a shorted capacitor of polar (Pca21) HfO2 (001) between Ir(110) electrodes, 8 cation planes thick, fcc Ir strained to fit the film, abrupt single-domain model, polarization counted from cubic fluorite, polarized from bottom to top, with one O moved from the film's outermost layer into the electrode at the top interface, one per 79 Å², neutral cell / LDA on r2SCAN+rVV10 geometries (remark: the same calculation in r2SCAN+rVV10 missed its lab check; an electrode reconstructed; the defect may be spread over several sites) / energy to move that O into the electrode: 4.69 eV
Pca2_1 HfO2(001) ferroelectric capacitor with IrAl(110) top and bottom electrodes in short circuit, 8 cation planes thick, CsCl-type IrAl strained to fit the film, abrupt single-domain model, polarization counted from cubic fluorite, polarized from bottom to top, with one O moved from the film's outermost layer into the electrode at the bottom interface, one per 79 Å², neutral cell / PBEsol with a finer k-mesh on r2SCAN+rVV10 geometries (remark: the same calculation in r2SCAN+rVV10 missed its lab check) / energy to move that O into the electrode: 3.24 eV
a shorted capacitor of polar (Pca21) Hf0.5Zr0.5O2 (001) between Cr(110) electrodes, 8 cation planes thick, ordered alloy, bcc Cr strained to fit the film, abrupt single-domain model, polarization counted from cubic fluorite, polarized from bottom to top, with one O moved from the film's outermost layer into the electrode at the bottom interface, one per 79 Å², neutral cell / RPBE on r2SCAN+rVV10 geometries (remark: the same calculation in r2SCAN+rVV10 missed its lab check; the electrode is strained by up to 5.4%) / energy to move that O into the electrode: 2.99 eV
a shorted capacitor of polar (Pca21) HfO2 (001) between O-ended IrO2(100) electrodes, 8 cation planes thick, rutile IrO2 strained to fit the film, abrupt single-domain model, polarization counted from cubic fluorite, polarized from bottom to top, with one O moved from the film's outermost layer into the electrode at the bottom interface, one per 79 Å², neutral cell / spin-polarized r2SCAN+rVV10 on geometries relaxed without spin (remark: the same calculation in r2SCAN+rVV10 missed its lab check; the electrode is strained by up to 5.1%; includes a slide or shear of the stack; the film became distorted at an interface) / energy to move that O into the electrode: 4.49 eV